Calculated properties

crystal; space group; system; method; remark; result
TiO2/ZrO2 superlattice (anatase structure, (100) orientation); -; 3 and 1 cation planes in turn, stress-free, space group P21/m, the ideal anatase cell's axes, single domain at 0 K and fixed strain; r2SCAN+rVV10 with PBEsol's Born charges and ε∞; this method missed its lab check; "permittivity between fields of ±1 MV/cm (normal to the layers) 89.1; polarization induced by 1 MV/cm (normal to the layers) 7.80 μC/cm²; energy density stored at 1 MV/cm (normal to the layers) 3.95 J/cm³"
single Cr atom on unsupported pristine trigonal-prismatic (1H) monolayer WSe2 at 6% equibiaxial tensile strain; -; activated state for permeation through the membrane; r2SCAN+rVV10; the top is a crossing of two electronic states; "distance from the sheet's mid-plane 1.45 Å; Bader charge of Cr 0.74 e; Hirshfeld moment of Cr 3.30 μB; net spin moment 2 μB; shortest Cr-Se distance 2.32 Å; shortest Cr-W distance 2.62 Å"
amorphous phase of In-Ga-Zn-O with 1:3:6 cation stoichiometry; -; "Zn atom (bonded to 5 O; 3.63 Å from the defect) at an O vacancy holding one H (charge -1; as H on metal; the missing O was bonded to 1 Ga and 3 Zn; nearest metals Zn at 1.9 Å, Zn at 2.0 Å, Ga at 2.1 Å, Zn at 2.7 Å and Ga at 2.8 Å)"; HSE06 on r2SCAN geometries; "such values missed their lab check; a learned potential made the glass; metals trap two of the electrons, and in HSE06 such forms are almost never as stable as charge +1"; quadrupole coupling C_Q of ⁶⁷Zn 18.8 MHz
amorphous In-Ga oxide (In:Ga = 1:1); -; "metal with a share of the trapped electrons at an O vacancy holding one H (charge -1; with two electrons trapped on metals)"; LAK on r2SCAN geometries; "such values missed their lab check; a learned potential made the glass; some sites may ionize in a larger cell; some sites aren't minima in HSE06; some sites include a lasting rearrangement of the glass; most sites are probably less stable than at charge +1"; "size of the quadrupole coupling C_Q of ⁷¹Ga (mean over 24 sites where that is Ga) 24.0 MHz; size of the quadrupole coupling C_Q of ⁷¹Ga (lowest of 24 sites where that is Ga) 11.1 MHz; size of the quadrupole coupling C_Q of ⁷¹Ga (highest of 24 sites where that is Ga) 54.0 MHz; scatter (1σ) of the size of the quadrupole coupling C_Q of ⁷¹Ga (over 24 sites where that is Ga) 9.0 MHz; size of the quadrupole coupling C_Q of ⁷¹Ga (mean over the 15 sites where it's bonded to 3 O) 24.7 MHz; size of the quadrupole coupling C_Q of ⁷¹Ga (mean over the 6 sites where it's bonded to 4 O) 19.4 MHz"
splitting of surface-bound Co(CH2CHCH2)(CO)3 into surface-bound Co(CH2CHCH)(CO)3 and H on the Co/Si-terminated (100) face of CoSi already carrying 20.5 adsorbed cobalt atoms per square nanometer; -; periodic surface cell of 1.56 square nanometres; harmonic transition-state theory on rev-vdW-DF2; "this method missed its lab check on clean surfaces' barriers; DFT didn't follow the whole path; may be too fast, as any rise to the separated fragments isn't counted"; log10 of the reaction probability per collision from the gas (300 °C) 0.0
amorphous gallium-zinc oxide (2:1 Ga:Zn); -; "O atom (bonded to 3 Ga; 2.76 Å from the defect) at an O vacancy (charge +2; the missing O was bonded to 3 Ga and 1 Zn; nearest metals Ga at 2.4 Å, Ga at 2.4 Å, Ga at 2.5 Å, Zn at 2.7 Å and Zn at 3.0 Å)"; r²SCAN; "not checked against measurements; a learned potential made the glass; includes a lasting rearrangement of the glass; without the cell's charged background, about 0.2 eV higher per unit of positive charge; with the core hole its sign may differ"; "initial-state O 1s binding-energy shift (relative to its element's mean in the defect-free film) 0.78 eV; initial-state O 1s binding-energy shift (relative to the same atom without the defect) 0.12 eV"
hydrogen-free a-SiOC containing 9 at.% carbon (Si42C10O64 cell); -; reaction Si-O + H2S → Si-SH + H-O of one molecule with one Si-O bond, one representative site, d(Si–O) = 1.67 Å, ∠Si–O–Si = 131°, attacked Si bound to 3 O + 1 C, leaving O to 2 Si; PBE0-D3(BJ) on r2SCAN+rVV10 geometries; "the glass is a bond-switching model; the highest of 2 saddles"; theoretical gap of the cell at Γ (at the transition state) 5.37 eV
aqueous-phase rupture of the Si-H bond of the Si model SiH2(SiH3)-H by OH⁻ accompanied by N(CH3)4⁺; -; associative reaction path, 1 M etchant as a preformed complex, 3 added explicit waters; r2SCAN-D4/SMD//B3LYP-D4; this method missed its lab check; "Gibbs energy barrier at 25 °C (largest rise from the reactants or any minimum reached first) 53.8 kJ/mol; log10 of the Eyring rate per bond in s⁻¹ (25 °C, 1 mol/L of preassociated etchant) 3.4"
cubic silicon carbide; F-43m; under [210] uniaxial tensile stress; r²SCAN; -; "transverse strain (along [001], at 1% tensile strain) -0.3 %; transverse strain (along [001], at 2.5% tensile strain) -0.7 %; transverse strain (along [001], at 5% tensile strain) -1.5 %; transverse strain (along [001], at 7.5% tensile strain) -2.2 %; transverse strain (along [001], at 10% tensile strain) -3.0 %; transverse strain (along [001], at 12.5% tensile strain) -3.8 %"
clean Nb(110) surface; -; etch step CH3F(g) → CH3 (on 3 Nb) + F (on 3 Nb) (CH3F breaking its C-F bond), in-plane supercell area: 1.23 nm2; r2SCAN+rVV10; not checked against measurements; "adsorption energy before reaction (negative if bound) -0.43 eV; reaction energy (from the separated reactants to the product) -3.86 eV"
CH3 adsorbed on Si-terminated CoSi2(111) precovered with 1.3 iPr-amd per nm²; -; 1.49 nm² cell, iPr-amd: N,N'-diisopropylacetamidinate; r2SCAN+rVV10//rev-vdW-DF2; "the same calculation in rev-vdW-DF2 missed its lab check on clean surfaces; the clean surface's cell may differ in width"; change in adsorption energy from the clean surface (positive if weaker) 0.14 eV
alpha-NbO2; I41/a; interstitial Ti; DD-RSH-CAM; this charge state isn't settled; "distance from the Ti atom to its nearest neighbour, O (charge +5) 2.03 Å; distance from the Ti atom to its nearest neighbour, O (charge +1) 1.98 Å; distance from the Ti atom to its nearest neighbour, O (charge 0) 2.05 Å"
the reaction H2O* → OH* + H* on Si-terminated HfSi(210) (axes b < c < a); -; -; r2SCAN+rVV10//rev-vdW-DF2; not checked against measurements; reaction energy (each species adsorbed separately) -0.48 eV
ZrSiO4; I41/amd; vacancy of O next to a vacancy of O, charge -2, atom: O with 1 Si at 1.59 Å and 1 Zr at 2.02 Å, 4.3 Å from the defect; r2SCAN ΔSCF; such values missed their lab check; "core-level O 1s binding-energy shift (relative to the perfect crystal) -1.23 eV; initial-state part of the O 1s shift (relative to the perfect crystal) -1.23 eV; final-state (screening) part of the O 1s shift (relative to the perfect crystal) 0.00 eV"
amorphous phase of In-Ga-Zn-O with 2:1:3 cation stoichiometry; -; "Zn atom (bonded to 4 O; 3.38 Å from the defect) at an O vacancy (charge +2; the missing O was bonded to 1 Ga and 3 Zn; nearest metals Zn at 2.3 Å, Zn at 2.4 Å, Zn at 2.6 Å, Ga at 3.0 Å and Zn at 3.4 Å)"; HSE06 on r2SCAN geometries; "such values missed their lab check; a learned potential made the glass"; quadrupole coupling C_Q of ⁶⁷Zn 14.4 MHz
aqueous cleavage of the Si-Si bond of SiH-Si at a corner of a ten-atom cage cut from silicon and capped with H, as on a (111) face (a cluster model of silicon) by water (helped by NH3); -; with 3 extra water molecules treated explicitly, 1 mol L⁻¹ etchant, direct pathway involving no adduct; ωB97M-V/C-PCM//B3LYP-D4; this method missed its lab check; "Gibbs energy of the reactant complex relative to the separated reactants (25 °C) 36.2 kJ/mol; Gibbs energy of the first transition state relative to the separated reactants (Si-O forms, Si-Si breaks and H transfer, 25 °C) 84.0 kJ/mol; Gibbs energy of the intermediate relative to the separated reactants (with the bond broken and a new group on the center, 25 °C) 73.8 kJ/mol; Gibbs energy of the second transition state relative to the separated reactants (H transfer, 25 °C) 90.6 kJ/mol; Gibbs energy of the product complex relative to the separated reactants (25 °C) -2.4 kJ/mol"
clean monoclinic ZrO2(-111) surface; -; "surface Zr atom (bonded to 6 O, and to O of the adsorbate; 1.3 Å below the adsorbate-free surface's top heavy atom; one of 3 alike) beside intact adsorbed Si(OEt)4, adsorption density 0.75 nm⁻²"; PBEsol ΔSCF on r2SCAN+rVV10 geometries; "its lab check passed, but had no case like this; its calibration, in a metal, may not carry over; less sure for a transition metal in a compound"; core-level Zr 3d5/2 binding energy (from the vacuum level of the adsorbate-free surface, calibrated to one measured line) 186.56 eV
hydroxylated (001) surface of anatase TiO2 with 4.7 terminal OH groups per nm²; -; C atom (bonded to H and 2 N) of intact adsorbed imidazole, adsorption density 0.78 nm⁻²; r2SCAN on r2SCAN+rVV10 geometries; the real surface's full reconstruction is left out; "Bader charge of C (ground state) 1.07 e; Bader charge of C (with the core hole, counting its charge) -0.19 e; adsorbate's gain of Bader electrons with the core hole (which overstates the charge transfer) 0.14"
the reaction SiH3Cl* → SiH3* + Cl* on Si-terminated tetragonal WSi2(112) precovered with 12.9 O per nm²; -; 1.24 nm² cell; RPBE//rev-vdW-DF2; "not checked against measurements; the surface itself rearranges; it may split as it lands; may include a further rebuilding of the surface"; reaction energy (each species adsorbed separately) -0.14 eV
amorphous phase of In-Ga-Zn-O with 2:1:2 cation stoichiometry; -; In atom (bonded to 5 O at 2.08 to 2.25 Å), defect-free, melt-quenched sample 6; LAK on r2SCAN geometries; "such values missed their lab check, which had only other elements; a learned potential made the glass"; quadrupole coupling C_Q of ¹¹⁵In 122 MHz
rhombohedral LaAlO3; R-3c; Mg on Al's site next to interstitial H, charge 0, C1 symmetry, local vibrational mode: the highest of 4, mainly a stretch of O-H; r²SCAN; "may depend on the cell's size and k-points; rough, as the stretch pulls hard on its neighbours"; "isotope shift of the harmonic wavenumber (D in place of the defect's H) -848.5 cm-1; harmonic H/D wavenumber ratio (D in place of the defect's H) 1.369; isotope shift of the harmonic wavenumber (¹⁸O in place of ¹⁶O at an O 0.99 Å from the defect's H) -11.5 cm-1"
aqueous-phase Si-O bond-breaking reaction between the HF2⁻ anion and Si(OH)F2-OH; -; 3 additional explicit water molecules, 1 M etchant, associative mechanism; ωB97M-V/C-PCM//B3LYP-D4; "this method missed its lab check; the change with temperature is unreliable"; log10 of the Eyring rate per bond in s⁻¹ (80 °C, 1 mol/L of etchant) 8.2
breakdown of COH already adsorbed on rhodium (100) into OH* and adsorbed C; -; -; rev-vdW-DF2; this method missed its lab check; activation barrier from the adsorbed reactant 1.14 eV
monoclinic gallium(III) oxide; -; substitutional zinc impurity at the gallium site next to a substitutional zinc impurity at the gallium site (Zn_Ga–Zn_Ga), lowest-energy structure taken separately for each charge; DD-r2SCAN; "the pair may not be bound; not checked against measurements"; "lowest principal value of the elastic dipole (positive if it expands the crystal) (charge -2, Fermi level at the valence band top) 6.7 eV; middle principal value of the elastic dipole (positive if it expands the crystal) (charge -2, Fermi level at the valence band top) 7.8 eV; highest principal value of the elastic dipole (positive if it expands the crystal) (charge -2, Fermi level at the valence band top) 8.1 eV"